crystal, space group, system, theory, remark, isotropic ⁶¹Ni hyperfine coupling a [MHz]
α-aluminium oxide, No. 167, "Ni_i, charge +1, spin 1/2, about Ci symmetry, nucleus: Ni with 6 O at 2.01 to 2.13 Å and 2 Al at 2.18 Å, part of the defect and with the most spin", DD-PBE0 on HSE06 geometries, "transition-metal guests' couplings missed their lab check; much of the isotropic part may be the PAW potential's error; the orbital term is left out, and may be large", 84.2